DFT results

formula	space group	system	method	result
YSc3In2N6	P3m1	+4.5% biaxial strain in the (10-10) plane, other dimensions held	HSE06	mean NN distance 2.325 Å; shortest Y–neighbor distance in the first coordination shell 2.411 Å; maximum first-shell Y–neighbour separation r_max 2.437 Å
chalcopyrite CdP2Sn	-	strained +3% in shear between [110] and [001]	HSE06	mean NN distance 2.526 Å; shortest Sn–neighbor distance in the first coordination shell 2.507 Å; maximum first-shell Sn–neighbour separation r_max 2.530 Å
Cd3Co2Ni	P4/mmm, tetragonal	keeping the NiCo2Al3 lattice	PBEsol	mean NN distance 2.457 Å; average of the 8 shortest interatomic distances from the Cd site 2.457 Å
ThNF	R-3m	+2.25% biaxial strain in the (0001) plane, other dimensions held	HSE06	mean NN distance 2.433 Å; shortest F–neighbor distance in the first coordination shell 2.654 Å; maximum first-shell F–neighbour separation r_max 2.945 Å
As5Ga6Sb	P-4m2, tetragonal	keeping the Al6As5Sb lattice	r²SCAN	mean NN distance 2.485 Å; average of the 4 shortest interatomic distances from the Ga site 2.495 Å
RhAg	P-3m1	on the lattice of RhPd	r²SCAN	mean NN distance 2.649 Å; average of the 12 shortest interatomic distances from the Ag site 2.759 Å
HfCuPd3Zn	R3m	on the lattice of HfMn3CuZn	r²SCAN	mean NN distance 2.480 Å; average of the 6 shortest interatomic distances from the Pd site 2.373 Å
N4VZr3	Pmm2, orthorhombic	keeping the Zr3TiN4 lattice	r²SCAN	mean NN distance 2.230 Å; average of the 6 shortest interatomic distances from the V site 2.208 Å
O3S	P21/c, monoclinic	strained +3% in shear between [001] and [010]	r2SCAN+D3(BJ)	mean NN distance 1.463 Å; shortest O–neighbor distance in the first coordination shell 1.407 Å; maximum first-shell O–neighbour separation r_max 1.631 Å
Ti4S5Te3	P3m1	+2.4% uniaxial strain along [11-20], other dimensions held	r2SCAN+D3(BJ)	mean NN distance 2.529 Å; shortest Te–neighbor distance in the first coordination shell 2.723 Å; maximum first-shell Te–neighbour separation r_max 2.794 Å
ScTaO4	I41md	on the lattice of GaTaO4	r²SCAN	mean NN distance 1.935 Å; average of the 6 shortest interatomic distances from the Sc site 2.027 Å
CNNb4	Cmmm, orthorhombic	keeping the Hf4CN lattice	r²SCAN	mean NN distance 2.232 Å; average of the 3 shortest interatomic distances from the Nb site 2.258 Å
NiPtV6	Pm-3, cubic	keeping the Ta6NiPt lattice	r²SCAN	mean NN distance 2.606 Å; average of the 14 shortest interatomic distances from the V site 2.974 Å
SnSi7	Amm2	on the lattice of GeSi7	r²SCAN	mean NN distance 2.335 Å; average of the 4 shortest interatomic distances from the Sn site 2.474 Å
beta-cristobalite O2Si	I-42d, tetragonal	strained +4.5% in shear between [110] and [001]	HSE06	mean NN distance 1.610 Å; shortest Si–neighbor distance in the first coordination shell 1.610 Å; maximum first-shell Si–neighbour separation r_max 1.611 Å
Ni4YbZn	F-43m, cubic	keeping the YbNi4Au lattice	PBEsol	mean NN distance 2.544 Å; average of the 16 shortest interatomic distances from the Zn site 2.865 Å
RuSi	P21/c	on the lattice of CoSi	r²SCAN	mean NN distance 2.260 Å; average of the 13 shortest interatomic distances from the Ru site 2.516 Å
Al3NiTi2	P3m1, trigonal	keeping the Ti2AgAl3 lattice	r²SCAN	mean NN distance 2.708 Å; average of the 12 shortest interatomic distances from the Ni site 2.731 Å
GaAl4As4Sb	Imm2	on the lattice of InAl4As4Sb	r²SCAN	mean NN distance 2.524 Å; average of the 4 shortest interatomic distances from the Ga site 2.516 Å
Ge2HfO8Zr	Cm, monoclinic	keeping the HfTiGe2O8 lattice	HSE06	mean NN distance 1.875 Å; average of the 6 shortest interatomic distances from the Zr site 2.049 Å
SrGaPO	P3m1	on the lattice of BaGaPO	r²SCAN	mean NN distance 2.192 Å
F6LaPbRb	P3, trigonal	keeping the CsLaPbF6 lattice	r²SCAN	mean NN distance 2.487 Å; average of the 9 shortest interatomic distances from the Rb site 2.960 Å
Nb3Pd2	I4/mmm, tetragonal	(001)-plane biaxial strain: +3%, cell clamped out of plane	r²SCAN	mean NN distance 2.878 Å; shortest Pd–neighbor distance in the first coordination shell 2.878 Å; maximum first-shell Pd–neighbour separation r_max 2.916 Å
CTa	Cmcm, orthorhombic	keeping the TaB lattice	PBEsol	mean NN distance 2.086 Å; average of the 2 shortest interatomic distances from the C site 2.178 Å
Al2O4Sr	C2, monoclinic	(010)-plane biaxial strain: +1.5%, cell clamped out of plane	r²SCAN	mean NN distance 1.867 Å; shortest Sr–neighbor distance in the first coordination shell 2.528 Å; maximum first-shell Sr–neighbour separation r_max 2.755 Å
SbSc2Zn	Amm2, orthorhombic	keeping the Y2ZnSb lattice	r²SCAN	mean NN distance 2.942 Å; average of the 7 shortest interatomic distances from the Sc site 3.144 Å
SrH2CaO2BrCl	Cm	on the lattice of SrH2PbO2BrCl	r²SCAN	mean NN distance 1.798 Å; average of the 3 shortest interatomic distances from the Ca site 2.304 Å
Cs2F6Hf	P-3m1, trigonal	keeping the Fr2HfF6 lattice	r²SCAN	mean NN distance 2.272 Å; average of the 12 shortest interatomic distances from the Cs site 3.286 Å
B4Ga2N3P3	C222, orthorhombic	keeping the Al2B4N3P3 lattice	r²SCAN	mean NN distance 1.762 Å; average of the 2 shortest interatomic distances from the Ga site 2.045 Å
CeScSi	I4/mmm, tetragonal	(001)-plane biaxial strain: -3%, cell clamped out of plane	PBEsol	mean NN distance 2.862 Å; shortest Si–neighbor distance in the first coordination shell 2.790 Å; maximum first-shell Si–neighbour separation r_max 3.033 Å
Al3InP2Sb2	Cm, monoclinic	strained +1.5% in shear between [010] and [001]	HSE06	mean NN distance 2.476 Å; shortest Sb–neighbor distance in the first coordination shell 2.602 Å; maximum first-shell Sb–neighbour separation r_max 2.755 Å
Ba2GaNbO6	I4/mmm, tetragonal	keeping the Sr2GaNbO6 lattice	HSE06	mean NN distance 2.125 Å; average of the 12 shortest interatomic distances from the Ba site 2.783 Å